First-principles data

1. an isolated pair of neutral Hf and Pt atoms, lowest electronic state found, classical scattering by the repulsive part of the potential, by centre-of-mass energy: scalar-relativistic LDA (remark: not checked against measurements) momentum-transfer cross section (at 100 eV) 5.10 Å², momentum-transfer cross section (at 300 eV) 3.51 Å², momentum-transfer cross section (at 1000 eV) 2.15 Å², momentum-transfer cross section (at 3000 eV) 1.28 Å²